Simulation summary

Within r2SCAN meta-GGA, the (101) surface of Hf₂Ti₂C₃ in #12 is found to have an electron work function of 3.49 eV.
Within r2SCAN+U, LiNi₅CoO₈ in #71 is found to have a net spin moment of 0.40 Bohr magnetons per atom.
The (10-12) surface of BaAgAs in #194 was studied in r2SCAN meta-GGA, where its ionization potential equals 3.18 eV.
Within r2SCAN meta-GGA, BaCaPd2O5 in P21212 is found to have a mass density of 5.69 g/cc and a cohesive energy (E_coh) of 4.65 eV/atom.
Mg₄Co₅Ru₃ in #187 (double counting: fixed, bands: pbesol, kelvin: 600) was studied in PBEsol+DMFT at 600 K with a fixed double counting, where its magnetic-ion character at the poorer band edge in DMFT, set to 0 if gapless or if a wide band determines the gap equals 0.00 %.
W₃CrPt₈ in #47 was studied in r2SCAN meta-GGA, where its maximum local magnetic moment equals 3.04 μ_B, its spontaneous magnetization equals 0.00 T, its abs((N_↑ − N_↓)/(N_↑ + N_↓)) at E_F equals 0.00 % and its energy of the lowest non-ferromagnetic order relative to the ferromagnetic state equals -144 meV per magnetic atom.
Within r2SCAN meta-GGA, HfAgSn₂ in #119 is found to have a mass density of 10.27 g/cc, a decomposition energy ΔE_d (compound minus competing phases) of 95 meV atom⁻¹, a cohesive energy (E_coh) of 4.04 eV/atom and an electronic density of states at the Fermi level N(E_F) of 0.25 per eV per atom.
Within r2SCAN meta-GGA, PdTe₂ in #186 is found to have a shear modulus of 12 GPa and a Young modulus of 33 GPa.
Within r2SCAN meta-GGA, Ni₂Pd₅Sn in #123 is found to have a ΔE_f of -0.20 eV/atom.
Within the RPA on a reaction (on r2SCAN's orbitals, with some energies from r2SCAN), YCuS₂ in #156 (reaction: anode_Li) (remark: from its rivals) is found to have an average potential for lithium uptake down to 0.05 V in the random phase approximation of 0.81 V.
Within r2SCAN meta-GGA, the (101) surface of ThMn₄Al₈ in #139 is found to have an E_surf of 1.62 J/m^2.
Within r2SCAN meta-GGA, Sc₄MgSi₂ in #123 is found to have a ΔE_f of -0.44 eV/atom.
Within r2SCAN meta-GGA, Nb₂V₄InSn in #38 is found to have a bulk modulus B_0 of 129 GPa.
Cu₅Ga₃ in #25 was studied in DFT (PBEsol), where its atomic volume equals 12.6 Å³/atom.
Within PBEsol+DMFT at 600 K with a fixed double counting, paramagnetic, Ca₈La₄Ni₃Ti₆N₁₈ in #12 (double counting: fixed, bands: pbesol, kelvin: 600) is found to have a band gap of the paramagnetic state from DMFT of 0.0 eV, a ratio of the DMFT effective mass to the band mass of 2.67, a Sommerfeld coefficient γ per formula unit from DMFT of 102.0 mJ/(mol K²), a largest screened local moment along one axis from paramagnetic DMFT of 0.65 μ_B and a largest single-axis instantaneous local moment from dynamical mean-field theory of 1.12 μ_B.
Sc₃Se₃S in #214 was studied in r2SCAN+rVV10, where its net spin moment equals 0.00 Bohr magnetons per atom.